Calculated properties

the hafnium tungsten nitride HfW5N6 in #12 was studied in DFT (PBEsol), where its mean distance between the hafnium site and the 6 closest atoms equals 2.215 Å.
Within DFT (PBEsol), the tin hafnium oxide Sn3HfO8 in #3 is found to have a mean distance between the hafnium site and the 6 closest atoms of 2.081 Å.
Within r²SCAN+D3(BJ), WHfS2Se2 in Pm is found to have a mean distance between the hafnium site and the 6 closest atoms of 2.587 Å.
Hf2Pt2S7Se in #8 was studied in DFT (PBE), where its mean distance between the hafnium site and the 6 closest atoms equals 2.580 Å.
Within r²SCAN+rVV10, the hafnium platinum sulfide HfPtS4 in #12 is found to have a mean distance between the hafnium site and the 6 closest atoms of 2.536 Å.
Within PBE+D3(BJ), VHf2S2Se4 in #12 (remark: doubtful) is found to have a mean distance between the hafnium site and the 6 closest atoms of 2.621 Å.
Hf4S5Se2Te in Cm was studied in DFT (PBEsol), where its mean distance between the hafnium site and the 6 closest atoms equals 2.603 Å.